[scalar-relativistic r2SCAN] pair of neutral Fe and Br atoms in vacuum, CM-frame energies, classical scattering off the repulsive wall of the lowest electronic state found (remark: not checked against measurements): transport cross section at 100 eV = 3.74 Å², transport cross section at 300 eV = 2.35 Å², transport cross section at 1000 eV = 1.27 Å², transport cross section at 3000 eV = 0.635 Å²
[scalar-relativistic ωB97M-V] pair of neutral I and Tl atoms in vacuum, CM-frame energies, classical scattering off the repulsive wall of the lowest electronic state found (remark: not checked against measurements): transport cross section at 100 eV = 6.10 Å², transport cross section at 300 eV = 4.01 Å², transport cross section at 1000 eV = 2.35 Å², transport cross section at 3000 eV = 1.30 Å²
[scalar-relativistic r2SCAN] pair of neutral F and Cr atoms in vacuum, CM-frame energies, classical scattering off the repulsive wall of the lowest electronic state found (remark: not checked against measurements): transport cross section at 100 eV = 2.18 Å², transport cross section at 300 eV = 1.24 Å², transport cross section at 1000 eV = 0.618 Å², transport cross section at 3000 eV = 0.266 Å²
[scalar-relativistic PBE0] pair of neutral H and Zr atoms in vacuum, CM-frame energies, classical scattering off the repulsive wall of the lowest electronic state found (remark: not checked against measurements): transport cross section at 100 eV = 1.11 Å², transport cross section at 300 eV = 0.500 Å², transport cross section at 1000 eV = 0.164 Å², transport cross section at 3000 eV = 0.0518 Å²
[scalar-relativistic LDA] pair of neutral Rh and Os atoms in vacuum, CM-frame energies, classical scattering off the repulsive wall of the lowest electronic state found (remark: not checked against measurements): transport cross section at 100 eV = 4.76 Å², transport cross section at 300 eV = 3.29 Å², transport cross section at 1000 eV = 1.98 Å², transport cross section at 3000 eV = 1.13 Å²
[scalar-relativistic LDA] pair of neutral Sc and Zr atoms in vacuum, CM-frame energies, classical scattering off the repulsive wall of the lowest electronic state found (remark: not checked against measurements): transport cross section at 100 eV = 3.95 Å², transport cross section at 300 eV = 2.45 Å², transport cross section at 1000 eV = 1.29 Å², transport cross section at 3000 eV = 0.631 Å²
[scalar-relativistic LDA] pair of neutral Cl and La atoms in vacuum, CM-frame energies, classical scattering off the repulsive wall of the lowest electronic state found (remark: not checked against measurements): transport cross section at 100 eV = 4.65 Å², transport cross section at 300 eV = 2.80 Å², transport cross section at 1000 eV = 1.38 Å², transport cross section at 3000 eV = 0.676 Å²
[scalar-relativistic LDA] pair of neutral Be and Te atoms in vacuum, CM-frame energies, classical scattering off the repulsive wall of the lowest electronic state found (remark: not checked against measurements): transport cross section at 100 eV = 2.52 Å², transport cross section at 300 eV = 1.37 Å², transport cross section at 1000 eV = 0.610 Å², transport cross section at 3000 eV = 0.251 Å²
[scalar-relativistic ωB97M-V] an isolated pair of neutral Mn and Rh atoms, lowest electronic state found, classical scattering by the repulsive part of the potential, by centre-of-mass energy (remark: not checked against measurements): transport cross section at 100 eV = 3.69 Å², transport cross section at 300 eV = 2.38 Å², transport cross section at 1000 eV = 1.36 Å², transport cross section at 3000 eV = 0.727 Å²
[scalar-relativistic MP2] pair of neutral Cu and Rh atoms in vacuum, CM-frame energies, classical scattering off the repulsive wall of the lowest electronic state found (remark: not checked against measurements): transport cross section at 100 eV = 3.94 Å², transport cross section at 300 eV = 2.52 Å², transport cross section at 1000 eV = 1.41 Å²
[scalar-relativistic PBE0] pair of neutral Co and Mo atoms in vacuum, CM-frame energies, classical scattering off the repulsive wall of the lowest electronic state found (remark: not checked against measurements): transport cross section at 100 eV = 3.58 Å², transport cross section at 300 eV = 2.34 Å², transport cross section at 1000 eV = 1.36 Å², transport cross section at 3000 eV = 0.725 Å²
[scalar-relativistic Hartree-Fock] pair of neutral K and Lu atoms in vacuum, CM-frame energies, classical scattering off the repulsive wall of the lowest electronic state found (remark: not checked against measurements): transport cross section at 100 eV = 4.54 Å², transport cross section at 300 eV = 2.65 Å², transport cross section at 1000 eV = 1.39 Å², transport cross section at 3000 eV = 0.723 Å²